First-principles data

We ran r2SCAN+D3(BJ) on a nanosheet of zirconium nitride bromide (ZrNBr) (Pmmn) (1 monolayer) and found that its energy of cleavage is 0.24 J/m2.